Simulation summary

Task: estimate the r²SCAN+rVV10 result for Mo2O2ICl7 (P1, no. 1) ((100)-plane biaxial strain: -1.5%) (remark: doubtful).
Answer: hole mass (harmonic mean over directions) 2.510 m_e